Task: estimate the DD-PBE0 on HSE06 geometries result for a zinc–zinc defect pair (Zn$_{\mathrm{Ga}}$–Zn$_{\mathrm{Ga}}$) in wurtzite GaN [P6$_3$mc] (charge 0, spin 1, about Cs symmetry, nucleus: Ga with 4 N at 1.92 to 1.95 Å, 3.7 Å from the atom with the most spin, mean of 2 alike) (remark: probably depends on the cell's size).
Answer: C$_Q$(⁶⁹Ga) -5.92 MHz and Voronoi spin population of the atom -0.002 electrons